First-principles data

compound  symmetry  case  theory  volume [Å³ per atom]
Fe7Cr5Y  Imm2, #44  -2% equibiaxial strain in (001)  PET-OMat-S (machine-learned potential)  12